r²SCAN gives Li₂PbTeO₆ (Pnn2, No. 34) an enthalpy of formation of -1.5 eV per atom.

r2SCAN+U gives Ti₅Nb₂O₁₄ (Cmmm, No. 65) an enthalpy of formation of -3.2 eV per atom.

r²SCAN gives Pt₂Cu₅Au₂ (C2/m, No. 12) an enthalpy of formation of -0.1 eV per atom.

r²SCAN gives PdAuAl (P-62m, No. 189) an enthalpy of formation of -0.6 eV per atom.